Simulation summary

[r2SCAN] ScTiCu4ZnAl [P4/mmm, #123]: mean Bader charge (Sc) = 1.52 e, mean Bader charge (Ti) = 1.36 e, mean Bader charge (Cu) = -1.00 e, mean Bader charge (Zn) = -0.19 e, mean Bader charge (Al) = 1.32 e